Calculated properties

## YbSn (P4/mmm, No. 123)
r2SCAN results
remark: metallic, and in good metals electrons carry most of the heat
K/μ: 1.73
longitudinal acoustic velocity: 3.15 km s⁻¹
transverse wave speed cT: 1.80 km s⁻¹
average sound velocity: 2.00 km s⁻¹
θD: 200 K
minimum phonon thermal conductivity: 0.42 W m⁻¹ K⁻¹

## NaClO₄·H₂O (C2/c, No. 15)
r2SCAN results
elastic constant C44: 5.9 GPa
elastic constant C55: 11.0 GPa
elastic constant C66: 9.0 GPa
elastic constant C15: -2.6 GPa
elastic constant C25: -5.6 GPa
elastic constant C35: -3.0 GPa